First-principles data

crystal; space group; theory; log moment slope with log volume; hydrostatic bulk modulus [GPa]
Zr3TiN; Pm-3m; DFT (r2SCAN); 2.34; 140